Simulation summary

When N on C's site near the interface of SiO2 on the polar faces of 4H-SiC (3.9 Å into the 4H-SiC from interface 1, the Si face, (0001), of 4H-SiC against SiO2) is calculated with TASK (remark: one site in one model; one charge is only metastable; the same calculation in HSE06 missed its lab check), the (+1/0) charge transition level above the VBM of 4H-SiC is 3.15 eV.
We ran HISS on C_i near the Al2O3/4H-SiC(0001) interface (4H-SiC(000-1)/a-Al2O3, C face, interface 2, 1.7 Å into a-Al2O3, with 1 Al + 2 O nearest neighbours in charge state 0 and 2 Al + 1 O in charge state -4) (remark: one site in one model; one charge is only metastable; the glass itself may hold the carrier; includes a wider rearrangement of the stack; involves a charge that breaks a bond of the interface's own; the defect moves or rebonds away from this site; not converged with the cell's size; the same calculation in HSE06 missed its lab check) and found that its (-2/-3) charge transition level above the VBM of 4H-SiC is 3.72 eV.